Calculations on ordered Ni3Ga0.5Al0.5 (P4/mmm) with DFT-r2SCAN yield a ρλ along the worst axis of 13.3 ×10⁻¹⁶ Ω m² and a current spin polarization of 6 %. Calculations on Pd3PtIn2Te6 (P-3m1) with r2SCAN+rVV10 yield a ρλ along the worst axis of 30.6 ×10⁻¹⁶ Ω m².